Formula  System  Functional  Remark  Relative enthalpy ΔH at 298 K (isolated reactants taken as zero) [kJ mol⁻¹]
pre-reaction complex of the gas-phase protolysis MoF₆ + (CH₃)₃CNH₂ → Mo((CH₃)₃CNH)F₅ + HF  singlet state  PBE0-D3(BJ)//ωB97X-D3(BJ)  not checked against measurements  -59.8
reactant complex of the gas-phase abstraction Pt(acac)2 + H → Pt(CH3C(O)CHC(CH2)O)(acac) + H2  doublet; acac: acetylacetonate  PBE0-D3(BJ)//ωB97X-D3(BJ)  not checked against measurements  -49.9